Calculated properties

Calculations on Cs8As2Se9 (space group P-1) with HSE06+D3 yield a calculated energy band gap of 2.22 eV. With hybrid DFT (HSE06), we obtain for WCuNdKO₆ (space group P2₁) (remark: 4f levels left out) a calculated energy band gap of 3.77 eV.